Calculated properties

## AsP [C2/m]
r2SCAN+rVV10 results
small-sphere absorption in water over the 400–700 nm range: 3.5 μm²/μm³
small-sphere absorption in water over the 700–1350 nm range: 0.15 μm²/μm³

## CaCl6KPr [P-31c]
r2SCAN+rVV10 shifted to the HSE06 gap results
ordinary refractive index at 589 nm: 1.68
refractive index at 589 nm for light polarized along c: 1.65

## KRhTe2 [R-3m]
r2SCAN+rVV10 results
splitting of the top two valence bands: 0.00 eV

## Ga3IrNb2 [P6_3/mmc]
r²SCAN results
⟨V_Bader⟩(Nb): 15.7 Å3
⟨V_Bader⟩(Ir): 20.9 Å3
⟨V_Bader⟩(Ga): 13.2 Å3

## Sb2Sc5Sn2 [Cmce]
r²SCAN results
bulk modulus: 74 GPa

## C2H10AlN [P2_1/c]
r2SCAN+rVV10 results
electric field gradient (EFG) Vzz at nitrogen nuclei: -7.19 ×10²¹ V/m²
electric field gradient asymmetry η at the nitrogen nucleus: 0.36
absolute value of the nuclear quadrupole coupling constant of nitrogen: 3.56 MHz
highest ν_NQR(N): 2.99 MHz
electric field gradient (EFG) Vzz at aluminum nuclei: 3.66 ×10²¹ V/m²
electric field gradient asymmetry η at the aluminum nucleus: 0.76

## MnV5 [Imma]
r²SCAN results
(ρλ)_max (worst transport axis): 31.7 ×10⁻¹⁶ Ω m²

## Au2Ca3Zn [P4/mmm]
r²SCAN results
mean Bader charge on calcium atoms: 1.36 e
mean Bader charge on gold atoms: -1.46 e
mean Bader charge on zinc atoms: -1.15 e